Simulation summary

[PET-OMAD-S (machine-learned potential)] TiTaRuAl5 (P4/mmm): volume = 15.1 Å³ per atom
[WC] Ga3AlP2As2 (Pm), neutral lithium interstitial (Li_i), 32-site supercell, all Δμ = 0 relative to the elemental phases (remark: doubtful: it includes the strain energy of another functional's geometry): defect formation energy = 0.66 eV
[HSE06] SnB2TiO6 (R-3), bismuth-on-titanium substitution (Bi_Ti), 1/4 substitution (remark: doubtful: the cells may differ in a second way, such as a distortion that only some of them made, so their differences needn't come from the stated change): calculated widest gap near the Fermi level = 1.538 eV, calculated gap between filled and empty levels = 1.538 eV
[HSE06] Cs2MgCl4(100) slab (I4/mmm), 10.1 Å thick: calculated band gap = 5.37 eV